Within PET-OMat-S (machine-learned potential), a (100)-oriented AuPdSn8 surface (C222, orthorhombic) (9.9 Å film) is found to have a surface energy of 0.54 J/m2.
a (100)-oriented Cd3SeTe2 surface (I-4m2, tetragonal) (6.8 Å film) was studied in GGA-PBEsol, where its surface energy equals 0.31 J/m2.
Within PET-MAD-S 1.6 (machine-learned potential), the (11-20) surface of Ga2Al3As5 (R3m) (4.1 Å film) is found to have a surface energy of 0.63 J/m2.
a (11-20)-oriented ILiNiO6 surface (P312, trigonal) (5.0 Å film) was studied in GGA-PBE, where its surface energy equals 1.19 J/m2.
Within GGA-PBEsol, a (110)-oriented chalcopyrite copper indium disulfide surface (5.9 Å film) (remark: doubtful: it includes the strain energy of another functional's geometry) is found to have a surface energy of 0.49 J/m2.
Within PET-OMAD-S (machine-learned potential), the (010) surface of AlIn5As6 (Cm) (6.4 Å film) is found to have a surface energy of 0.56 J/m2.
a (10-10)-oriented Al2Cu surface (P-3m1, trigonal) (5.0 Å film) was studied in EAM (force field), where its surface energy equals 1.24 J/m2.
a (110)-oriented GaInPt surface (F-43m, cubic) (10.9 Å film) was studied in GGA-PBE (remark: doubtful: it includes the strain energy of another functional's geometry), where its surface energy equals 0.80 J/m2.
a (010)-oriented ordered TaAs0.5P0.5 surface (Imm2, orthorhombic) (3.4 Å film) was studied in PET-OMAD-S (machine-learned potential), where its surface energy equals 2.08 J/m2.
Within GGA-PBEsol, a (010)-oriented ordered Sc0.5Al0.25In0.25N surface (Cm, monoclinic) (4.7 Å film) is found to have a surface energy of 2.36 J/m2.
Within r²SCAN+rVV10, the (111) surface of antifluorite Mg2Sn (Fm-3m) (7.9 Å film) (remark: doubtful: it includes the strain energy of another functional's geometry) is found to have a surface energy of 0.60 J/m2.
Within r²SCAN, a (11-20)-oriented LaNaOSe surface (R3m, rhombohedral) (10.0 Å film) (remark: doubtful: it includes the strain energy of another functional's geometry) is found to have a surface energy of 0.49 J/m2.
a (0001)-oriented hexagonal close-packed iridium surface (6.7 Å film) was studied in vdW-DF-C09 (remark: doubtful: it includes the strain energy of another functional's geometry), where its surface energy equals 3.23 J/m2.
Within GGA-PBEsol, the (0001) surface of Lu2O3 (P-3m1) (11.3 Å film) (remark: doubtful) is found to have a surface energy of 0.93 J/m2.
The (100) surface of Ag (C2/m) (7.3 Å film) was studied in PET-MAD-S 1.6 (machine-learned potential), where its surface energy equals 1.11 J/m2. Measurements on Ag (Fm-3m) find a mean surface energy of 1.13 J/m² (solid-vapor).
a (10-10)-oriented hcp cadmium metal surface (7.6 Å film) was studied in WC (remark: doubtful: it includes the strain energy of another functional's geometry), where its surface energy equals 0.50 J/m2. When Cd (phase not stated) is measured, the mean surface energy is 0.67 J/m² (573 K).
Within Tersoff (force field), a (10-10)-oriented α-quartz silicon dioxide surface (P3121, trigonal) (7.2 Å film) is found to have a surface energy of 2.53 J/m2. Experiment gives it a surface energy of 1.03 J/m² (quartz, single crystal, (10-10) face, fracture surface energy, may include dissipation, double cantilever beam cleavage).
a (11-20)-oriented AlN4Y3 surface (R-3m, rhombohedral) (6.7 Å film) was studied in GGA-PBE (remark: doubtful: it includes the strain energy of another functional's geometry), where its surface energy equals 1.64 J/m2.
Within GGA-PBEsol, a (001)-oriented orthorhombic CuO2Sr surface (3.9 Å film) is found to have a surface energy of 0.92 J/m2.
a (11-20)-oriented Sb3ScSeTe2 surface (R3m, rhombohedral) (10.4 Å film) was studied in r²SCAN+D3(BJ)-ATM (remark: doubtful: it includes the strain energy of another functional's geometry), where its surface energy equals 0.29 J/m2.
Within PET-OMat-S (machine-learned potential), a (100)-oriented ordered Cd0.8Hg0.2Te surface (Imm2, orthorhombic) (9.2 Å film) is found to have a surface energy of 0.17 J/m2.
a (0001)-oriented alpha-scandium surface (12.7 Å film) was studied in GGA-PBEsol, where its surface energy equals 1.40 J/m2.
Within PET-OMat-S (machine-learned potential), a (001)-oriented rock-salt vanadium monocarbide surface (6.2 Å film) is found to have a surface energy of 1.08 J/m2. When VC (Fm-3m) is measured, the mean surface energy is 1.35 J/m².
The (010) surface of Ta2O5 (Cmmm) (6.5 Å film) was studied in PET-MAD-S 1.6 (machine-learned potential), where its surface energy equals 0.80 J/m2.
a (11-20)-oriented PtRh surface (R-3m, rhombohedral) (6.8 Å film) was studied in CHGNet 0.3.0 (machine-learned potential), where its surface energy equals 1.55 J/m2.
Within GGA-PBEsol, a (010)-oriented ordered PtGe0.5Si0.5 surface (P21/m, monoclinic) (3.6 Å film) is found to have a surface energy of 1.15 J/m2.
Within r²SCAN, the (11-20) surface of CdHgSTe (R3m) (4.5 Å film) is found to have a surface energy of 0.16 J/m2.
Within MACE-MPA-0 (machine-learned potential), the (100) surface of Ca2SnO4 (Pbam) (8.6 Å film) is found to have a surface energy of 1.56 J/m2.
The (11-20) surface of InGaN2 (P3m1) (5.0 Å film) was studied in PET-OMat-S (machine-learned potential), where its surface energy equals 1.32 J/m2.
The (11-20) surface of In2PAs (R3m) (6.3 Å film) was studied in GGA-PBEsol, where its surface energy equals 0.64 J/m2.
The (11-20) surface of AgAl (R-3m) (7.4 Å film) was studied in LDA, where its surface energy equals 1.08 J/m2.
a (010)-oriented CoF4Ni surface (Cmmm, orthorhombic) (6.7 Å film) was studied in r²SCAN+rVV10 (remark: doubtful: it includes the strain energy of another functional's geometry), where its surface energy equals 0.49 J/m2.